Computed values

ordered InOCl₀.₅Br₀.₅ in Pmm2 | HSE06+D3(BJ) | theoretical E_gap 3.48 eV